B2 LuMg (space group Pm-3m), r2SCAN structure by PBEsol -> G/A (ballistic) across (001) 0.691 ×10¹⁵ S/m², G/A (ballistic) across (110) 0.733 ×10¹⁵ S/m², G/A (ballistic) across (111) 0.696 ×10¹⁵ S/m²
FeB-type HfSi (space group Pnma) by TASK (remark: not checked against measurements) -> G/A (ballistic) across (111) 0.236 ×10¹⁵ S/m², average Sharvin conductance per unit area over all plane orientations 0.231 ×10¹⁵ S/m²
potassium graphite (KC8) (space group Fddd), r2SCAN-relaxed structure, a < b < c by LAK -> G/A (ballistic) across (111) 0.425 ×10¹⁵ S/m²
niobium nickel silicide (NbNiSi) (space group Pnma), at the r2SCAN equilibrium geometry, lattice constants ordered b < a < c by r2SCAN -> G/A (ballistic) across (001) 0.402 ×10¹⁵ S/m², G/A (ballistic) across (100) 0.506 ×10¹⁵ S/m², G/A (ballistic) across (010) 0.345 ×10¹⁵ S/m², G/A (ballistic) across (110) 0.380 ×10¹⁵ S/m², G/A (ballistic) across (101) 0.464 ×10¹⁵ S/m², G/A (ballistic) across (011) 0.365 ×10¹⁵ S/m²
Lu-Ru compound Lu3Ru (space group Pnma), r2SCAN cell and atomic positions, with b > a > c by r2SCAN -> G/A (ballistic) across (111) 0.191 ×10¹⁵ S/m²
B1 zirconium nitride, DFT-r2SCAN optimised crystal structure by PBEsol -> G/A (ballistic) across (001) 1.05 ×10¹⁵ S/m², G/A (ballistic) across (110) 1.14 ×10¹⁵ S/m², G/A (ballistic) across (111) 1.17 ×10¹⁵ S/m²
zirconium copper phosphide (ZrCu2P2) (space group P-3m1), DFT-r2SCAN optimised crystal structure by HSE06 -> G/A (ballistic) across (0001) 0.182 ×10¹⁵ S/m², G/A (ballistic) across (10-10) 0.133 ×10¹⁵ S/m², G/A (ballistic) across (11-20) 0.130 ×10¹⁵ S/m², G/A (ballistic) across (10-11) 0.144 ×10¹⁵ S/m²
C15 TaV2 (space group Fd-3m), r2SCAN structure by r2SCAN + spin-orbit coupling -> G/A (ballistic) across (001) 0.694 ×10¹⁵ S/m², G/A (ballistic) across (110) 0.699 ×10¹⁵ S/m², G/A (ballistic) across (111) 0.696 ×10¹⁵ S/m²
D019 Al3Y (space group P63/mmc) by LAK (remark: not checked against measurements) -> G/A (ballistic) across (0001) 0.564 ×10¹⁵ S/m², G/A (ballistic) across (10-10) 0.316 ×10¹⁵ S/m², G/A (ballistic) across (11-20) 0.325 ×10¹⁵ S/m², G/A (ballistic) across (10-11) 0.487 ×10¹⁵ S/m², average Sharvin conductance per unit area over all plane orientations 0.421 ×10¹⁵ S/m²
TaIrTe4 (space group Pmn21), r2SCAN structure, axes a < b < c by HSE06 (remark: without dispersion, so weakly bound layers or chains may lie too far apart; its Fermi surface is small, so slight doping could change this greatly; this method found a gap on its coarse mesh, which may be false) -> G/A (ballistic) across (111) 0.0577 ×10¹⁵ S/m²
Ti2GeC MAX phase (space group P63/mmc), r2SCAN structure by LAK -> G/A (ballistic) across (0001) 0.486 ×10¹⁵ S/m², G/A (ballistic) across (10-10) 0.612 ×10¹⁵ S/m², G/A (ballistic) across (11-20) 0.616 ×10¹⁵ S/m², G/A (ballistic) across (10-11) 0.622 ×10¹⁵ S/m²
LaZnSn (space group P63/mmc), r2SCAN structure by r2SCAN -> G/A (ballistic) across (0001) 0.0617 ×10¹⁵ S/m², G/A (ballistic) across (10-10) 0.0919 ×10¹⁵ S/m², G/A (ballistic) across (11-20) 0.0928 ×10¹⁵ S/m², G/A (ballistic) across (10-11) 0.0924 ×10¹⁵ S/m²